SiH(NMe2)3 adsorbed on dried amorphous SiO2, with strained, exposed Si and 1.4 free OH per nm², coverage 0.69 per nm², reacted: split into SiC4H13N2 (on O) and C2H6N (on Si), 1 Si-N bond opened / ωB97M-V//r²SCAN+rVV10 (remark: the same calculation in r2SCAN+rVV10 missed its lab check; one small patch, and a learned potential made the glass; the surface is metastable, as it has a lower form; other products may be lower) / E$_{ads}$ for reactive adsorption from the gas phase (negative if exothermic) -3.76 eV